Relaxed structures from a DFT study of the ligand transfer F* + In(CH3)3 → CH3* + InF(CH3)2, which hands CH3 to a top Al atom (originally bonded to 6 F) on α-AlF3(01-12) at its sixfold site

They can include metastable forms and reference structures, such as a clean host or a free molecule. Learned potentials proposed many of the starting structures, and made any amorphous part.

A slab (Al48C3F144H9In), relaxed in r2SCAN+rVV10 with the first 56 atoms held:
205
Lattice="13.872 0 0 0.5614 13.8607 0 0 0 27.5" pbc="T T F"
F 6.68 0.451 6
F 13.616 0.451 6.001
F 3.353 3.916 6
F 10.285 3.914 6.001
F 6.958 7.379 6.001
F 13.898 7.383 6
F 3.633 10.847 6
F 10.57 10.849 6
F 1.965 0.369 7.363
F 8.901 0.369 7.363
F 3.991 1.794 7.396
F 10.927 1.794 7.397
F 5.574 3.834 7.363
F 12.509 3.834 7.362
F 0.663 5.26 7.395
F 7.6 5.259 7.396
F 2.246 7.3 7.363
F 9.181 7.299 7.362
F 4.272 8.725 7.396
F 11.207 8.725 7.395
F 5.854 10.765 7.363
F 12.791 10.765 7.363
F 0.944 12.19 7.396
F 7.88 12.19 7.396
Al 0.153 0.141 7.579
Al 7.089 0.141 7.579
Al 3.762 3.606 7.579
Al 10.697 3.606 7.58
Al 0.434 7.072 7.579
Al 7.37 7.071 7.579
Al 4.042 10.536 7.579
Al 10.978 10.537 7.579
Al 3.605 0.18 7.966
Al 10.541 0.18 7.967
Al 0.277 3.646 7.966
Al 7.214 3.645 7.967
Al 3.886 7.111 7.966
Al 10.822 7.111 7.965
Al 0.559 10.576 7.966
Al 7.494 10.576 7.966
F 6.93 1.913 8.076
F 13.866 1.913 8.076
F 2.002 3.298 8.083
F 8.938 3.297 8.086
F 3.603 5.378 8.076
F 10.539 5.378 8.075
F 5.611 6.763 8.085
F 12.546 6.763 8.082
F 7.211 8.843 8.075
F 14.147 8.843 8.077
F 2.283 10.227 8.084
F 9.219 10.228 8.083
F 3.883 12.308 8.076
F 10.819 12.308 8.077
F 5.891 13.693 8.084
F 12.827 13.693 8.084
F 4.138 3.344 9.425
F 11.081 3.337 9.421
F 0.811 6.805 9.423
F 7.749 6.801 9.417
F 4.417 10.269 9.422
F 11.361 10.261 9.419
F 1.099 13.732 9.414
F 8.006 13.763 9.477
F 3.317 0.611 9.618
F 10.231 0.613 9.61
F 6.9 4.046 9.62
F 13.833 4.075 9.613
F 3.567 7.536 9.614
F 10.507 7.534 9.614
F 7.181 10.99 9.615
F 14.116 11.001 9.615
F 12.402 0.602 10.851
F 0.667 2.022 10.875
F 2.125 4.072 10.875
F 9.068 4.059 10.868
F 4.269 5.487 10.882
F 11.21 5.478 10.884
F 5.732 7.533 10.875
F 12.671 7.526 10.875
F 0.946 8.949 10.883
F 7.883 8.936 10.867
F 2.408 10.996 10.881
F 9.351 10.979 10.875
F 4.556 12.413 10.879
F 11.515 12.404 10.863
F 5.469 0.604 10.972
F 7.608 2.01 10.965
Al 0.276 0.279 11.125
Al 3.879 3.745 11.142
Al 10.814 3.736 11.134
Al 0.551 7.209 11.137
Al 7.485 7.205 11.131
Al 4.164 10.676 11.138
Al 11.1 10.67 11.13
Al 7.223 0.266 11.262
Al 10.69 0.274 11.329
Al 0.415 3.75 11.345
Al 4.02 7.214 11.349
Al 10.956 7.208 11.347
Al 0.696 10.679 11.349
Al 7.632 10.663 11.349
Al 3.748 0.285 11.357
Al 7.35 3.743 11.358
F 10.445 2.037 11.618
F 3.48 2.053 11.613
F 5.591 3.434 11.623
F 12.535 3.424 11.611
F 7.095 5.514 11.59
F 14.035 5.512 11.618
F 2.265 6.891 11.615
F 9.205 6.885 11.61
F 3.766 8.976 11.613
F 10.717 8.971 11.617
F 5.874 10.338 11.609
F 12.816 10.349 11.613
F 7.386 12.405 11.629
F 14.316 12.443 11.613
F 2.545 13.819 11.591
F 9.529 13.781 11.614
F 13.836 0.747 12.863
F 3.556 4.221 12.878
F 10.507 4.193 12.875
F 7.176 7.657 12.873
F 14.107 7.678 12.875
F 3.853 11.137 12.876
F 10.798 11.147 12.865
F 11.145 0.012 13.043
F 7.016 0.641 13.008
F 4.066 0.006 13.07
F 0.804 3.478 13.068
F 7.76 3.56 13.068
F 4.405 6.94 13.07
F 11.35 6.926 13.067
F 8.014 10.329 13.059
F 1.078 10.408 13.074
F 8.182 12.451 14.334
F 2.111 0.661 14.425
F 9.157 0.68 14.395
F 4.252 2.169 14.428
F 12.658 4.124 14.397
F 5.707 4.173 14.431
F 0.934 5.618 14.426
F 2.387 7.581 14.41
F 9.338 7.575 14.405
F 4.535 9.078 14.4
F 11.508 9.069 14.379
F 12.945 11.04 14.432
F 1.232 12.541 14.413
Al 0.388 0.421 14.504
F 11.246 2.154 14.502
Al 3.974 3.899 14.525
Al 10.917 3.898 14.522
F 7.885 5.625 14.468
Al 0.649 7.355 14.52
Al 7.587 7.351 14.522
Al 4.256 10.817 14.525
Al 11.205 10.8 14.505
F 5.999 11.021 14.463
Al 7.374 0.347 14.834
Al 10.848 0.39 14.835
Al 3.883 0.401 14.906
Al 0.548 3.869 14.901
Al 7.473 3.862 14.904
Al 4.154 7.34 14.906
Al 11.097 7.337 14.897
Al 0.841 10.796 14.911
Al 7.782 10.79 14.885
F 5.607 0.041 15.015
F 7.116 2.133 15.005
F 12.636 0.072 15.084
F 0.225 2.065 15.118
F 2.34 3.572 15.105
F 9.305 3.554 15.11
F 3.819 5.548 15.14
F 10.79 5.538 15.139
F 5.951 7.031 15.097
F 12.897 7.025 15.099
F 0.516 8.999 15.138
F 7.467 8.984 15.135
F 2.627 10.471 15.1
F 9.599 10.453 15.094
F 4.086 12.45 15.135
F 11.074 12.463 15.105
F 10.7 0.712 16.535
F 3.574 0.805 16.496
F 7.236 4.24 16.514
F 0.231 4.266 16.488
F 3.857 7.776 16.487
F 10.817 7.775 16.481
F 7.554 11.138 16.505
F 0.54 11.224 16.498
H 9.041 13.058 16.686
C 7.836 0.08 16.774
H 8.316 1.023 17.046
H 7.55 13.717 17.419
H 10.311 11.056 17.556
H 12.015 11.646 17.553
C 11.072 11.613 18.103
In 10.386 13.611 18.403
H 9.915 2.345 19.006
H 11.25 11.114 19.054
C 9.614 1.488 19.607
H 8.568 1.604 19.887
H 10.229 1.434 20.503

A slab (Al48C3F144H9In), relaxed in r2SCAN+rVV10 with the first 56 atoms held:
205
Lattice="13.872 0 0 0.5614 13.8607 0 0 0 27.5" pbc="T T F"
F 6.68 0.451 6
F 13.616 0.451 6.001
F 3.353 3.916 6
F 10.285 3.914 6.001
F 6.958 7.379 6.001
F 13.898 7.383 6
F 3.633 10.847 6
F 10.57 10.849 6
F 1.965 0.369 7.363
F 8.901 0.369 7.363
F 3.991 1.794 7.396
F 10.927 1.794 7.397
F 5.574 3.834 7.363
F 12.509 3.834 7.362
F 0.663 5.26 7.395
F 7.6 5.259 7.396
F 2.246 7.3 7.363
F 9.181 7.299 7.362
F 4.272 8.725 7.396
F 11.207 8.725 7.395
F 5.854 10.765 7.363
F 12.791 10.765 7.363
F 0.944 12.19 7.396
F 7.88 12.19 7.396
Al 0.153 0.141 7.579
Al 7.089 0.141 7.579
Al 3.762 3.606 7.579
Al 10.697 3.606 7.58
Al 0.434 7.072 7.579
Al 7.37 7.071 7.579
Al 4.042 10.536 7.579
Al 10.978 10.537 7.579
Al 3.605 0.18 7.966
Al 10.541 0.18 7.967
Al 0.277 3.646 7.966
Al 7.214 3.645 7.967
Al 3.886 7.111 7.966
Al 10.822 7.111 7.965
Al 0.559 10.576 7.966
Al 7.494 10.576 7.966
F 6.93 1.913 8.076
F 13.866 1.913 8.076
F 2.002 3.298 8.083
F 8.938 3.297 8.086
F 3.603 5.378 8.076
F 10.539 5.378 8.075
F 5.611 6.763 8.085
F 12.546 6.763 8.082
F 7.211 8.843 8.075
F 14.147 8.843 8.077
F 2.283 10.227 8.084
F 9.219 10.228 8.083
F 3.883 12.308 8.076
F 10.819 12.308 8.077
F 5.891 13.693 8.084
F 12.827 13.693 8.084
F 4.137 3.344 9.424
F 11.081 3.337 9.421
F 0.81 6.805 9.424
F 7.749 6.801 9.416
F 4.416 10.269 9.423
F 11.362 10.261 9.418
F 1.099 13.732 9.414
F 8.006 13.763 9.477
F 3.317 0.609 9.618
F 10.229 0.614 9.609
F 6.899 4.047 9.619
F 13.833 4.075 9.613
F 3.567 7.535 9.614
F 10.509 7.535 9.614
F 7.18 10.991 9.615
F 14.117 11 9.616
F 12.401 0.602 10.849
F 0.667 2.022 10.875
F 2.124 4.071 10.874
F 9.067 4.059 10.866
F 4.269 5.486 10.883
F 11.21 5.479 10.883
F 5.732 7.532 10.874
F 12.672 7.527 10.878
F 0.946 8.948 10.886
F 7.884 8.936 10.865
F 2.408 10.995 10.883
F 9.35 10.979 10.874
F 4.556 12.411 10.882
F 11.515 12.405 10.86
F 5.469 0.603 10.972
F 7.607 2.01 10.964
Al 0.275 0.279 11.124
Al 3.878 3.745 11.141
Al 10.813 3.737 11.133
Al 0.551 7.209 11.139
Al 7.485 7.205 11.13
Al 4.164 10.675 11.139
Al 11.099 10.671 11.129
Al 7.222 0.266 11.262
Al 10.689 0.275 11.326
Al 0.414 3.75 11.346
Al 4.02 7.214 11.349
Al 10.957 7.208 11.347
Al 0.696 10.679 11.349
Al 7.632 10.663 11.349
Al 3.747 0.284 11.357
Al 7.35 3.743 11.357
F 10.445 2.037 11.618
F 3.479 2.052 11.613
F 5.59 3.434 11.623
F 12.534 3.424 11.612
F 7.095 5.514 11.59
F 14.035 5.512 11.618
F 2.265 6.89 11.615
F 9.205 6.885 11.609
F 3.766 8.975 11.613
F 10.717 8.972 11.618
F 5.874 10.337 11.61
F 12.816 10.35 11.614
F 7.386 12.405 11.63
F 14.316 12.442 11.613
F 2.544 13.819 11.591
F 9.529 13.781 11.614
F 13.835 0.748 12.861
F 3.552 4.219 12.876
F 10.504 4.197 12.874
F 7.176 7.66 12.869
F 14.112 7.675 12.88
F 3.854 11.132 12.879
F 10.795 11.151 12.864
F 11.146 0.007 13.039
F 7.016 0.642 13.008
F 4.066 0.003 13.07
F 0.801 3.482 13.071
F 7.762 3.557 13.066
F 4.4 6.942 13.072
F 11.352 6.928 13.067
F 8.014 10.329 13.06
F 1.082 10.405 13.074
F 8.18 12.451 14.337
F 2.111 0.66 14.422
F 9.156 0.677 14.391
F 4.25 2.167 14.425
F 12.656 4.125 14.401
F 5.705 4.169 14.417
F 0.929 5.617 14.441
F 2.387 7.578 14.431
F 9.339 7.579 14.397
F 4.53 9.075 14.413
F 11.508 9.071 14.379
F 12.944 11.042 14.42
F 1.233 12.541 14.408
Al 0.388 0.42 14.5
F 11.243 2.155 14.486
Al 3.972 3.895 14.521
Al 10.914 3.899 14.521
F 7.89 5.625 14.457
Al 0.647 7.356 14.528
Al 7.59 7.352 14.517
Al 4.255 10.815 14.529
Al 11.204 10.804 14.502
F 5.998 11.017 14.466
Al 7.373 0.347 14.834
Al 10.849 0.392 14.827
Al 3.883 0.4 14.905
Al 0.544 3.865 14.908
Al 7.47 3.867 14.899
Al 4.157 7.332 14.91
Al 11.094 7.34 14.896
Al 0.837 10.798 14.909
Al 7.783 10.789 14.888
F 5.607 0.042 15.016
F 7.116 2.136 15.007
F 12.636 0.072 15.078
F 0.224 2.061 15.116
F 2.339 3.571 15.106
F 9.303 3.556 15.114
F 3.822 5.541 15.137
F 10.788 5.541 15.138
F 5.956 7.026 15.087
F 12.893 7.029 15.105
F 0.514 9.001 15.142
F 7.469 8.983 15.136
F 2.623 10.474 15.109
F 9.601 10.458 15.097
F 4.086 12.449 15.136
F 11.079 12.465 15.112
F 10.706 0.733 16.523
F 3.572 0.808 16.494
F 0.221 4.244 16.499
F 7.219 4.26 16.504
F 3.879 7.746 16.5
F 10.806 7.781 16.477
F 7.554 11.137 16.508
F 0.523 11.233 16.492
H 9.054 13.075 16.703
C 7.838 0.09 16.776
H 8.307 1.042 17.032
H 7.553 13.727 17.422
H 11.984 11.696 17.636
H 10.274 11.132 17.651
C 11.041 11.693 18.187
In 10.393 13.713 18.419
H 9.271 2.427 18.894
H 11.209 11.219 19.152
C 9.714 1.661 19.529
H 10.713 1.972 19.832
H 9.097 1.53 20.416

A slab (Al48C3F144H9In), relaxed in r2SCAN+rVV10 with the first 56 atoms held:
205
Lattice="13.872 0 0 0.5614 13.8607 0 0 0 27.5" pbc="T T F"
F 6.68 0.451 6
F 13.616 0.451 6.001
F 3.353 3.916 6
F 10.285 3.914 6.001
F 6.958 7.379 6.001
F 13.898 7.383 6
F 3.633 10.847 6
F 10.57 10.849 6
F 1.965 0.369 7.363
F 8.901 0.369 7.363
F 3.991 1.794 7.396
F 10.927 1.794 7.397
F 5.574 3.834 7.363
F 12.509 3.834 7.362
F 0.663 5.26 7.395
F 7.6 5.259 7.396
F 2.246 7.3 7.363
F 9.181 7.299 7.362
F 4.272 8.725 7.396
F 11.207 8.725 7.395
F 5.854 10.765 7.363
F 12.791 10.765 7.363
F 0.944 12.19 7.396
F 7.88 12.19 7.396
Al 0.153 0.141 7.579
Al 7.089 0.141 7.579
Al 3.762 3.606 7.579
Al 10.697 3.606 7.58
Al 0.434 7.072 7.579
Al 7.37 7.071 7.579
Al 4.042 10.536 7.579
Al 10.978 10.537 7.579
Al 3.605 0.18 7.966
Al 10.541 0.18 7.967
Al 0.277 3.646 7.966
Al 7.214 3.645 7.967
Al 3.886 7.111 7.966
Al 10.822 7.111 7.965
Al 0.559 10.576 7.966
Al 7.494 10.576 7.966
F 6.93 1.913 8.076
F 13.866 1.913 8.076
F 2.002 3.298 8.083
F 8.938 3.297 8.086
F 3.603 5.378 8.076
F 10.539 5.378 8.075
F 5.611 6.763 8.085
F 12.546 6.763 8.082
F 7.211 8.843 8.075
F 14.147 8.843 8.077
F 2.283 10.227 8.084
F 9.219 10.228 8.083
F 3.883 12.308 8.076
F 10.819 12.308 8.077
F 5.891 13.693 8.084
F 12.827 13.693 8.084
F 4.139 3.338 9.423
F 11.074 3.347 9.419
F 0.812 6.794 9.416
F 7.746 6.807 9.426
F 4.429 10.267 9.419
F 1.079 13.743 9.444
F 8.022 13.739 9.424
F 11.343 10.29 9.45
F 3.305 0.602 9.618
F 10.235 0.595 9.613
F 6.892 4.075 9.613
F 13.828 4.059 9.614
F 3.574 7.534 9.616
F 10.51 7.52 9.619
F 7.2 11.004 9.617
F 14.122 11.002 9.611
F 5.457 0.608 10.9
F 12.396 0.596 10.93
F 0.661 2.005 10.909
F 7.597 2.025 10.879
F 2.123 4.056 10.866
F 9.055 4.082 10.872
F 4.271 5.478 10.885
F 11.211 5.478 10.901
F 5.738 7.531 10.884
F 12.672 7.518 10.879
F 0.961 8.932 10.858
F 7.892 8.95 10.882
F 2.422 10.989 10.864
F 9.358 11.003 10.933
F 4.576 12.411 10.885
F 11.494 12.412 10.953
Al 7.205 0.282 11.14
Al 3.872 3.738 11.139
Al 10.807 3.747 11.133
Al 0.553 7.199 11.129
Al 7.491 7.213 11.143
Al 4.171 10.671 11.134
Al 0.28 0.262 11.187
Al 11.11 10.662 11.201
Al 10.668 0.292 11.338
Al 0.408 3.736 11.343
Al 7.342 3.754 11.345
Al 4.024 7.209 11.35
Al 0.708 10.661 11.333
Al 3.745 0.277 11.362
Al 10.959 7.206 11.363
Al 7.639 10.681 11.354
F 3.488 2.041 11.619
F 10.401 2.059 11.577
F 5.589 3.424 11.611
F 12.522 3.418 11.609
F 7.091 5.515 11.616
F 14.036 5.501 11.602
F 2.271 6.88 11.61
F 9.203 6.878 11.619
F 3.777 8.972 11.616
F 10.707 8.953 11.617
F 5.885 10.345 11.603
F 12.839 10.319 11.6
F 7.374 12.446 11.616
F 14.325 12.414 11.622
F 2.568 13.791 11.606
F 9.476 13.823 11.6
F 0.051 0.68 12.937
F 6.929 0.757 12.886
F 3.552 4.196 12.879
F 10.483 4.173 12.885
F 7.192 7.685 12.882
F 14.115 7.656 12.864
F 3.874 11.141 12.87
F 1.132 10.357 13.038
F 10.861 11.03 12.954
F 4.121 0.022 13.094
F 10.982 0.141 13.064
F 0.807 3.485 13.054
F 7.729 3.481 13.065
F 4.416 6.925 13.069
F 11.334 6.932 13.091
F 8 10.408 13.073
F 5.699 4.121 14.389
F 12.633 4.121 14.355
F 0.948 5.592 14.403
F 7.865 5.623 14.397
F 2.402 7.552 14.407
F 4.586 9.063 14.386
F 6.021 11.048 14.44
F 12.999 11.048 14.371
F 1.261 12.488 14.405
F 8.173 12.567 14.392
Al 7.287 0.432 14.542
F 2.126 0.635 14.514
F 4.255 2.145 14.474
Al 3.957 3.881 14.531
Al 10.895 3.905 14.537
Al 0.656 7.321 14.507
Al 7.59 7.362 14.535
F 9.336 7.573 14.479
F 11.533 9.042 14.481
Al 4.286 10.799 14.513
F 9.028 0.718 14.606
F 11.175 2.165 14.614
Al 0.388 0.368 14.657
Al 11.249 10.781 14.688
Al 0.876 10.747 14.849
F 12.556 0.022 14.935
Al 10.799 0.39 14.884
Al 0.523 3.856 14.875
Al 7.453 3.887 14.895
Al 4.167 7.327 14.902
Al 11.112 7.328 14.949
Al 7.789 10.807 14.902
F 10.971 12.508 14.939
Al 3.876 0.385 14.956
F 0.178 2.081 15.048
F 5.678 0.071 15.111
F 7.112 2.091 15.12
F 2.326 3.554 15.102
F 9.253 3.581 15.097
F 3.84 5.527 15.142
F 5.964 7.015 15.103
F 12.913 6.98 15.104
F 0.521 8.963 15.093
F 7.441 9.005 15.142
F 2.668 10.429 15.062
F 9.551 10.444 15.061
F 4.13 12.436 15.142
F 10.779 5.529 15.162
H 12.346 10.973 16.384
F 0.19 4.249 16.46
F 7.162 4.306 16.479
F 10.845 7.699 16.549
F 3.873 7.769 16.479
F 0.652 11.073 16.476
F 7.541 11.262 16.486
H 0.933 13.25 16.544
F 10.714 0.552 16.587
F 3.649 0.768 16.559
H 13.653 1.082 17.04
H 10.619 11.393 16.991
C 11.661 11.174 17.216
C 0.009 0.06 17.338
H 11.709 10.303 17.867
H 0.813 0.099 18.071
In 12.562 13.021 18.086
H 11.144 0.935 19.965
C 11.728 13.706 19.951
H 10.715 13.325 20.075
H 12.335 13.364 20.79

A slab (Al48CF143H3), relaxed in r2SCAN+rVV10 with the first 56 atoms held:
195
Lattice="13.872 0 0 0.5614 13.8607 0 0 0 27.5" pbc="T T F"
F 6.68 0.451 6
F 13.616 0.451 6.001
F 3.353 3.916 6
F 10.285 3.914 6.001
F 6.958 7.379 6.001
F 13.898 7.383 6
F 3.633 10.847 6
F 10.57 10.849 6
F 1.965 0.369 7.363
F 8.901 0.369 7.363
F 3.991 1.794 7.396
F 10.927 1.794 7.397
F 5.574 3.834 7.363
F 12.509 3.834 7.362
F 0.663 5.26 7.395
F 7.6 5.259 7.396
F 2.246 7.3 7.363
F 9.181 7.299 7.362
F 4.272 8.725 7.396
F 11.207 8.725 7.395
F 5.854 10.765 7.363
F 12.791 10.765 7.363
F 0.944 12.19 7.396
F 7.88 12.19 7.396
Al 0.153 0.141 7.579
Al 7.089 0.141 7.579
Al 3.762 3.606 7.579
Al 10.697 3.606 7.58
Al 0.434 7.072 7.579
Al 7.37 7.071 7.579
Al 4.042 10.536 7.579
Al 10.978 10.537 7.579
Al 3.605 0.18 7.966
Al 10.541 0.18 7.967
Al 0.277 3.646 7.966
Al 7.214 3.645 7.967
Al 3.886 7.111 7.966
Al 10.822 7.111 7.965
Al 0.559 10.576 7.966
Al 7.494 10.576 7.966
F 6.93 1.913 8.076
F 13.866 1.913 8.076
F 2.002 3.298 8.083
F 8.938 3.297 8.086
F 3.603 5.378 8.076
F 10.539 5.378 8.075
F 5.611 6.763 8.085
F 12.546 6.763 8.082
F 7.211 8.843 8.075
F 14.147 8.843 8.077
F 2.283 10.227 8.084
F 9.219 10.228 8.083
F 3.883 12.308 8.076
F 10.819 12.308 8.077
F 5.891 13.693 8.084
F 12.827 13.693 8.084
F 4.14 3.339 9.424
F 11.077 3.34 9.422
F 0.812 6.803 9.423
F 7.748 6.804 9.424
F 4.421 10.269 9.423
F 11.357 10.27 9.423
F 1.092 13.734 9.423
F 8.029 13.734 9.422
F 3.295 0.603 9.616
F 10.238 0.594 9.623
F 6.899 4.07 9.615
F 13.839 4.07 9.615
F 3.575 7.533 9.616
F 10.511 7.534 9.615
F 7.182 10.998 9.615
F 14.12 10.998 9.616
F 5.459 0.596 10.877
F 12.395 0.595 10.89
F 0.67 2.015 10.879
F 7.604 2.016 10.88
F 2.131 4.062 10.878
F 9.065 4.063 10.875
F 4.277 5.479 10.883
F 11.213 5.481 10.878
F 5.739 7.526 10.88
F 12.676 7.526 10.88
F 0.95 8.943 10.88
F 7.885 8.944 10.881
F 2.413 10.99 10.878
F 9.347 10.991 10.878
F 4.559 12.41 10.883
F 11.496 12.41 10.894
Al 0.274 0.274 11.141
Al 7.212 0.275 11.139
Al 3.882 3.74 11.141
Al 10.818 3.74 11.138
Al 0.555 7.205 11.141
Al 7.491 7.206 11.141
Al 4.164 10.67 11.141
Al 11.1 10.672 11.141
Al 7.353 3.744 11.35
Al 3.746 0.278 11.352
Al 10.684 0.278 11.379
Al 0.417 3.743 11.35
Al 4.026 7.208 11.352
Al 10.962 7.208 11.351
Al 0.699 10.672 11.351
Al 7.634 10.674 11.35
F 3.496 2.041 11.615
F 10.429 2.046 11.615
F 5.599 3.42 11.612
F 12.536 3.421 11.611
F 7.103 5.507 11.615
F 14.041 5.506 11.615
F 2.272 6.884 11.612
F 9.208 6.885 11.611
F 3.777 8.971 11.615
F 10.713 8.971 11.613
F 5.88 10.349 11.611
F 12.818 10.347 11.61
F 7.384 12.437 11.613
F 14.324 12.435 11.615
F 2.555 13.815 11.609
F 9.485 13.817 11.615
F 6.9 0.743 12.874
F 13.85 0.741 12.874
F 3.577 4.203 12.879
F 10.508 4.215 12.871
F 7.186 7.669 12.879
F 14.121 7.667 12.879
F 3.859 11.134 12.879
F 10.79 11.129 12.876
F 4.137 0.007 13.072
F 11.059 0.018 13.097
F 0.813 3.473 13.068
F 7.741 3.474 13.069
F 4.417 6.934 13.07
F 11.351 6.935 13.071
F 1.096 10.39 13.066
F 8.018 10.393 13.068
F 2.126 0.63 14.426
F 4.267 2.141 14.417
F 11.212 2.155 14.42
F 5.727 4.096 14.427
F 12.669 4.11 14.399
F 0.943 5.606 14.425
F 7.87 5.606 14.418
F 2.402 7.56 14.414
F 9.336 7.557 14.421
F 4.546 9.069 14.408
F 11.489 9.066 14.412
F 6.009 11.018 14.431
F 12.952 11.016 14.401
F 1.241 12.528 14.389
F 8.147 12.53 14.393
Al 0.385 0.404 14.519
Al 7.31 0.408 14.52
F 9.047 0.619 14.451
Al 3.983 3.877 14.53
Al 10.926 3.884 14.515
Al 0.659 7.344 14.528
Al 7.593 7.344 14.529
Al 4.266 10.806 14.528
Al 11.207 10.804 14.521
Al 3.887 0.393 14.917
Al 0.553 3.856 14.909
Al 7.492 3.858 14.911
Al 4.164 7.325 14.912
Al 11.102 7.325 14.914
Al 0.84 10.792 14.904
Al 7.779 10.788 14.911
Al 10.821 0.409 15.02
F 5.686 0.085 15.1
F 12.647 0.063 15.099
F 0.25 2.056 15.118
F 7.181 2.058 15.124
F 2.355 3.555 15.102
F 9.295 3.56 15.089
F 3.858 5.524 15.132
F 10.799 5.524 15.133
F 5.964 7.022 15.099
F 12.903 7.02 15.099
F 0.536 8.99 15.134
F 7.468 8.988 15.136
F 2.64 10.481 15.102
F 9.575 10.473 15.085
F 11.082 12.431 15.148
F 4.142 12.453 15.131
F 3.602 0.81 16.5
F 0.245 4.257 16.493
F 7.215 4.263 16.499
F 3.871 7.747 16.492
F 10.812 7.745 16.495
F 0.541 11.226 16.481
F 7.507 11.221 16.492
C 10.557 0.898 16.885
H 9.636 1.458 17.075
H 11.375 1.527 17.255
H 10.534 0.03 17.55
